| Compound | Symmetry | Case | Functional | Result |
|---|---|---|---|---|
| Cs2NaAgF6 | Fm-3m, No. 225 | - | DFT-LDA | calculated bandgap energy 0.00 eV |
| CoMo2Si2 | C2/m, No. 12 | - | r2SCAN meta-GGA | formation energy from the elements -0.30 eV per atom |
| Zr4GaPbC2 | P-6m2, No. 187 | - | SG4 | electronic density of states near the Fermi level (within about 0.2 eV) 0.288 states/eV per atom |
| Hg8SeTe7 | R3m | on the lattice of Cd8SeTe7 | r2SCAN meta-GGA | average nearest-neighbor distance 2.805 angstrom; mean bond length between the Hg site and its 4 nearest neighbours 2.818 angstrom |